{"formula": "hexagonal wurtzite AlN with a cation-site Ca fraction of 2.08% and an anion-site O fraction of 2.08%", "case": "stress-free, one quasi-random Al47CaN47O cell, lowest unconstrained path found for polarization reversal in 48 formula units", "xc": "r²SCAN+rVV10", "volume per cation at the transition state [Å^3]": 21.35, "c/a ratio in the transition-state geometry": 1.612, "theoretical bandgap energy (at the transition state) [eV]": 4.20}
{"formula": "polar orthorhombic (Pca21) HfO2 with Gd on 12.5% of the cation sites and compensating vacancies on 3.12% of the O sites", "case": "clamped to the polar phase's (111) plane at 0% biaxial strain, in its own lowest orientation, one quasi-random Hf28Gd4O62 cell", "xc": "r²SCAN+rVV10", "cell volume per cation [Å^3]": 34.12, "half the trace of the in-plane stress tensor (tensile positive) [GPa]": 0.6}
{"formula": "Pca2₁ ZrO2 with 6.25% Ce on the cation sites", "case": "(111) film at +1% biaxial strain, one quasi-random Zr30Ce2O64 cell, lowest unconstrained path found for polarization reversal in 32 formula units", "xc": "r²SCAN+rVV10", "volume per cation at the transition state [Å^3]": 34.65, "theoretical bandgap energy (at the transition state) [eV]": 2.54}
{"formula": "zinc blende Al0.67Sc0.33N with As on 8.33% of the anion sites", "case": "stress-free, one quasi-random Al32Sc16N44As4 cell", "xc": "r²SCAN+rVV10", "cell volume per cation [Å^3]": 24.70}
{"formula": "polar orthorhombic (Pca21) ZrO2 with Er on 6.25% of the cation sites and compensating vacancies on 1.56% of the O sites", "case": "(111) film at +2% biaxial strain, one quasi-random Zr30Er2O63 cell, lowest unconstrained path found for polarization reversal in 32 formula units", "xc": "r²SCAN+rVV10", "remark": "4f levels left out", "volume per cation at the transition state [Å^3]": 34.78, "theoretical bandgap energy (at the transition state) [eV]": 4.02}
{"formula": "Cd-substituted ZnS in the rocksalt structure (Cd cation-site fraction 41.7%)", "case": "stress-free, one quasi-random Zn28Cd20S48 cell", "xc": "r²SCAN+rVV10", "cell volume per cation [Å^3]": 37.35}
{"formula": "wurtzite ZnO co-doped with Na (8.33% of cation sites) and Al (8.33% of cation sites)", "case": "stress-free, one quasi-random Zn40Na4Al4O48 cell, lowest unconstrained path found for polarization reversal in 48 formula units", "xc": "r²SCAN+rVV10", "volume per cation at the transition state [Å^3]": 24.01, "c/a ratio in the transition-state geometry": 1.601, "theoretical bandgap energy (at the transition state) [eV]": 1.26}
{"formula": "Pca2₁ HfO2 with Mg on 6.25% and W on 6.25% of the cation sites", "case": "stress-free, one quasi-random Hf28Mg2W2O64 cell, lowest unconstrained path found for polarization reversal in 32 formula units", "xc": "r²SCAN+rVV10", "volume per cation at the transition state [Å^3]": 33.07, "theoretical bandgap energy (at the transition state) [eV]": 3.17}
{"formula": "Pca2₁ Hf0.5Zr0.5O2 with Sr on 3.12% and Ta on 6.25% of the cation sites", "case": "stress-free, one quasi-random Zr15Hf14Ta2SrO64 cell, uniform polarization reversal through the tetragonal structure", "xc": "r²SCAN+rVV10", "volume per cation at the transition state [Å^3]": 33.78, "theoretical bandgap energy (at the transition state) [eV]": 4.36}
{"formula": "ZnO in the flat-layer P6_3/mmc-type hexagonal structure (planarity imposed), 8.33% of cation sites occupied by Be", "case": "clamped to the wurtzite phase's (0001) plane at -2% biaxial strain, one quasi-random Zn44Be4O48 cell", "xc": "r²SCAN+rVV10", "cell volume per cation [Å^3]": 22.35, "c/a": 1.709, "half the trace of the in-plane stress tensor (tensile positive) [GPa]": -16.3}
{"formula": "AlN, layered hexagonal, buckling suppressed by constraint, cation-site dopants Ca (8.33%) and Zr (8.33%)", "case": "clamped to the wurtzite phase's (0001) plane at +2% biaxial strain, one quasi-random Al40Ca4Zr4N48 cell", "xc": "r²SCAN+rVV10", "cell volume per cation [Å^3]": 20.62, "c/a": 1.361, "half the trace of the in-plane stress tensor (tensile positive) [GPa]": -15.3}
{"formula": "polar orthorhombic (Pca21) HfO2 with Ca on 3.12% of the cation sites, compensating vacancies on 1.56% of the O sites and uncompensated vacancies on 3.12% of the O sites", "case": "stress-free, one quasi-random Hf31CaO61 cell, lowest unconstrained path found for polarization reversal in 32 formula units", "xc": "r²SCAN+rVV10", "remark": "the saddle is unconfirmed", "volume per cation at the transition state [Å^3]": 32.95, "theoretical bandgap energy (at the transition state) [eV]": 1.74}
{"formula": "wurtzite-type Al0.75Sc0.25N containing 4.17 at.% substitutional phosphorus on an anion basis", "case": "stress-free, one quasi-random Al36Sc12P2N46 cell, lowest unconstrained path found for polarization reversal in 48 formula units", "xc": "r²SCAN+rVV10", "volume per cation at the transition state [Å^3]": 23.40, "c/a ratio in the transition-state geometry": 1.555, "theoretical bandgap energy (at the transition state) [eV]": 2.88}
{"formula": "HfO2 (tetragonal, P42/nmc) with 3.12% of the anions replaced by S", "case": "stress-free, Hf32O62S2 cell", "xc": "r²SCAN+rVV10", "remark": "the tetragonal cell is distorted, and is tetragonal only on average", "cell volume per cation [Å^3]": 33.95}
{"formula": "nonpolar orthorhombic Pbcn HfO2 co-doped with 6.25% Gd on the cation sublattice and 3.12% F on the anion sublattice", "case": "stress-free, one quasi-random Hf30Gd2O62F2 cell", "xc": "r²SCAN+rVV10", "cell volume per cation [Å^3]": 36.70}
{"formula": "polar orthorhombic (Pca21) Hf0.5Zr0.5O2 with Mg on 6.25% of the cation sites and compensating vacancies on 3.12% of the O sites", "case": "(001) film at 0% biaxial strain, one quasi-random Hf15Zr15Mg2O62 cell, uniform polarization reversal with the polar and spacer layers swapping roles", "xc": "r²SCAN+rVV10", "volume per cation at the transition state [Å^3]": 33.43, "theoretical bandgap energy (at the transition state) [eV]": 4.32}